Simulation summary

formula & symmetry & functional & remark & result \\
\hline
Mn7CuSi13 & Cc & DFT (r2SCAN) & - & static dielectric constant ε_0 72.2 \\
CuSiB6 & Cmce & hybrid DFT (HSE06) & - & theoretical energy band gap 1.53 eV \\
LiAu2P & I41/amd & r2SCAN+rVV10 & - & frequency of the lowest-lying optic mode at the zone centre 12 cm-1; maximum phonon frequency ω_max at Γ (with NAC) 458 cm-1 \\
SrPbF6 (strontium hexafluoroplumbate(IV)) & R-3 & DFT (PBEsol) & - & theoretical energy band gap 3.01 eV \\
Ru2ZrGa & Fm-3m & DFT (r2SCAN) & - & theoretical energy band gap 0.00 eV \\
RbNaPdO2 & P21/m & hybrid DFT (HSE06) & - & theoretical energy band gap 3.22 eV \\
NaHg3 & Pm-3m & DFT (r2SCAN) & - & E_f -0.20 eV per atom \\
LiAl(SO4)2 (lithium aluminium sulfate) & C2/m & DFT (r2SCAN) & - & E_hull (compound itself excluded from the hull) 18 meV per atom \\
Tl2SrI4 & I4/mmm & r2SCAN+rVV10 & - & static dielectric constant ε_0 15.9 \\
Na2GaAlSi2O8 & P-4 & DFT (r2SCAN) & without LO-TO splitting & highest-frequency Γ mode without LO–TO splitting 1051 cm-1 \\
CaSnN2 & P63/mmc & DFT (r2SCAN) & - & E_f -0.58 eV per atom \\
NbGaGe & Fdd2 & DFT (r2SCAN) & - & volume 16.3 Å³/atom \\